Simulation summary

RhPt4 [R-3m] / AM05 / density of electronic states g(E) within roughly 0.2 eV on either side of the Fermi level 1.834 states/eV per atom
K4Zr5O12 [P-3m1], Cs substituting for K (site 2 of 2), 1 in 8 / r²SCAN+D3(BJ) / energy of substitution 0.71 eV
rhombohedral magnesium cyanamide (MgCN2) [R-3m], Ga_Mg, x_Ga = 6.25% / r2SCAN meta-GGA / total spin moment per cell 1 μB / maximum spin magnetic moment on a single atom 0.278 μB
Nb2Ru, thin film exposing the (001) face, t ≈ 10 Å, outermost Nb atoms replaced with Ta / r2SCAN meta-GGA / density of electronic states g(E) within roughly 0.2 eV on either side of the Fermi level 1.375 states/eV per atom
orthorhombic Mg2CdS2Se [Cmc2_1] / HISS / calculated lowest direct bandgap 3.866 eV
triclinic In2Al4AsSb5 [P1], Sn_In (next to 1 As and 3 Sb), sublattice concentration 1/4 / GAM (remark: doubtful: it includes the strain energy of another functional's geometry) / energy of substitution 0.50 eV
cubic NaCaP [F-43m] / optB88-vdW / average electron effective mass 0.69 m_e
Pt6Cu5Al [Cmmm] / EAM (force field) (remark: doubtful: it relaxed to a cell whose proportions differ from the given one's by over 8%; without LO-TO splitting) / highest optical phonon frequency at Γ 298 cm^-1